Q: What does HSE06 give for the F_{O}–Mg_{Al} center in rhombohedral perovskite LaAlO3 (lowest-energy configuration for each charge state) (remark: rough, as the host's stress is far from linear; not checked against measurements)?
A: The rate of change with pressure of ET − EV for the (+2/+1) level is -9 meV/GPa and the pressure coefficient of the depth of the (+2/+1) charge transition level below the conduction band edge is 0 meV/GPa.

Task: estimate the DD-r²SCAN result for the Zr_{Si}–V_{Si} center in α-quartz SiO2 (P3_221, No. 154) (lowest-energy configuration for each charge state) (remark: depends on the cell's size; not checked against measurements).
Answer: rate of change with pressure of ET − EV for the (0/-1) level 35 meV/GPa and pressure coefficient of the depth of the (0/-1) charge transition level below the conduction band edge 94 meV/GPa